Task: estimate the r2SCAN result for Y(TeO$_{3}$)F (No. 11).
Answer: V/N 17.6 A^3/atom